Q: What does TASK give for rhombohedral Ba$_{2}$AsI (#160) (remark: doubtful)?
A: The orientationally averaged effective hole mass (harmonic average) is 2.427 m_e.

Task: estimate the LMBJ result for rhombohedral GaSbO$_{3}$ (#160) (remark: doubtful).
Answer: orientationally averaged effective hole mass (harmonic average) 1.944 m_e

Q: What does r²SCAN give for AgZnInSe3 (Cm) (remark: doubtful)?
A: The orientationally averaged effective hole mass (harmonic average) is 0.836 m_e.

Task: estimate the optPBE-vdW result for triclinic Si$_{2}$Sb$_{2}$TeSe$_{5}$ (#1).
Answer: orientationally averaged effective hole mass (harmonic average) 0.670 m_e, maximum phonon frequency at Γ (simulation cell) 508.0 1/cm and energy of mixing ΔE$_{mix}$ (reference states: SiSbTe$_{3}$ and SiSbSe$_{3}$, both in space group R$\bar{3}$) 3.025 meV atom⁻¹

Task: estimate the HSE06 result for trigonal TlMgAlCl$_{6}$ (#149) (remark: doubtful).
Answer: orientationally averaged effective hole mass (harmonic average) 0.733 m_e

Task: estimate the PBEsol result for trigonal Cd$_{2}$BeSSe$_{2}$ (#156).
Answer: orientationally averaged effective hole mass (harmonic average) 0.294 m_e, modulus of rigidity (Hill average) 19.62 GPa, Young's modulus (Voigt–Reuss–Hill average) 53.05 GPa, C11 82.56 GPa and C12 41.81 GPa

Q: What does HSE06 give for tetragonal NaK$_{2}$F$_{3}$ (#139) (remark: doubtful)?
A: The orientationally averaged effective hole mass (harmonic average) is 4.002 m_e.

Task: estimate the r²SCAN result for orthorhombic Sc$_{2}$Ga$_{3}$AlN$_{6}$ (#65).
Answer: orientationally averaged effective hole mass (harmonic average) 0.408 m_e